Computed values

## aqueous [V(SO4)(H2O)5]⁺, octahedral, triplet, ligand bound by 1 sulfuryl O; ligand, in any protonation state: sulfate
ωB97M-V/SMD//B3LYP-D4 with no outer waters results
IAO net charge q(V): 1.52 e
IAO fragment charge of the SO$_{4}$ ligand: -1.42 e
average intrinsic atomic orbital (IAO) charge per coordinated water molecule: 0.18 e
net atomic charge of the most positive H from IAO population analysis: 0.453 e
net spin population (α − β) on V: 1.98

## aqueous-phase [V(C$_{6}$H$_{4}$O$_{2}$)(H$_{2}$O)$_{4}$]+, octahedral, triplet, ligand bound by 2 phenolic O; ligand, in any protonation state: catecholate
ωB97M-V/SMD//B3LYP-D4 with no outer waters results
IAO net charge q(V): 1.46 e
intrinsic atomic orbital (IAO) charge of the catecholato ligand: -1.17 e
average intrinsic atomic orbital (IAO) charge per coordinated water molecule: 0.18 e
net atomic charge of the most positive H from IAO population analysis: 0.445 e
net spin population (α − β) on V: 2.00